First-principles data

Compound & Space group & System & Theory & Result \\
\hline
orthorhombic Bi$_2$Ti(010) slab & Fddd & 7.6 Å film & r²SCAN+D3(BJ)-ATM & DOS within ~0.2 eV of E$_F$ 0.689 states/eV per atom \\
Ni2AuSn4 & R-3m & - & HSEsol & calculated energy band gap 0.00 eV \\
Mn2Fe4Ni & Imm2 & - & MEAM (force field) & volume 11.9 A^3/atom \\
orthorhombic AlZrMg$_{14}$ & Amm2 & - & PBEsol & DOS within ~0.4 eV of E$_F$ 0.474 states/eV per atom \\
tetragonal Ga$_4$PdSc$_5$(110) slab & P4/mmm & 9.4 Å film & r²SCAN+SOC & DOS within ~0.2 eV of E$_F$ 0.751 states/eV per atom \\
monoclinic K$_5$RbBr$_6$ & Cm & - & HSE06 & volume 38.0 A^3/atom \\
cubic ZnCaRb$_2$F$_6$ & Fm-3m & point defect $\mathrm{O_{F}}$, 1 in 24 & HSE06 & calculated maximum gap around the Fermi energy 3.925 eV; calculated highest occupied to lowest unoccupied eigenvalue gap 3.060 eV; total magnetic moment per cell 1 Bohr magnetons; max. atomic spin moment m$_s$ 0.742 Bohr magnetons \\
orthorhombic Ir$_7$Nb$_5$ & Pmm2 & point defect $\mathrm{Ta_{Nb}}$ (site 2 of 3), 20% Ta & HISS+SOC & DOS within ~0.4 eV of E$_F$ 0.607 states/eV per atom \\